compound  case  functional  remark  base-10 logarithm of the reaction probability per incident gas molecule at 300 °C, if not blocked by the layer
reaction CO* → C* + O* on Rh(111) precovered with 4.0 CHC per nm²  1.01 nm² cell  harmonic transition-state theory on rev-vdW-DF2  this method missed its lab check on clean surfaces' barriers; the barrier may be too high, as the path starts above the reactants' lowest state; the surface itself rearranges; the layer rearranges into a higher form than its reference, and a lower one may exist  -15.8
the reaction Mo(CH2CHCH2)Cp(CO)2* → Mo(CH2CHCH2)(CO)2* + (Cp)* on Mo(110) precovered with 2.9 CH2CHCH2 per nm²  1.75 nm² cell  harmonic transition-state theory on rev-vdW-DF2  this method missed its lab check on clean surfaces' barriers; the layer rearranges into a higher form than its reference, and a lower one may exist; the search may have missed a lower arrangement of the layer; a lower path may have been missed; only an estimate, as no saddle converged; may be too fast, as any rise to the separated fragments isn't counted; DFT didn't follow the whole path  -8.0
reaction Ru(EtCp)(dmpd)* → Ru(dmpd)* + (EtCp)* on Ru(0001) precovered with 0.6 dmpd per nm²  1.59 nm² cell, dmpd: 2,4-dimethylpentadienyl  harmonic transition-state theory on optB88-vdW//rev-vdW-DF2  the same calculation in rev-vdW-DF2 missed its lab check on clean surfaces' barriers; any barrier to entering the layer is left out; DFT didn't follow the whole path; the saddle is mainly another motion than the bond's breaking; may be too fast, as any rise to the separated fragments isn't counted  -3.0